DFT results

titanium migration along a Σ5 [001](210) symmetric tilt grain boundary of bcc-W / DFT-PBEsol (remark: the same calculation in r2SCAN missed its lab check) / segregation energy referenced to the solute's lowest-energy site in bulk W (negative values favor segregation): 0.00 eV